First-principles data

gaseous SnCl3(NMe2)⁻, doublet, anion of: trichloro(dimethylamido)tin
functional: ωB97X-D3(BJ)
largest Cl–Sn–N bond angle: 97 °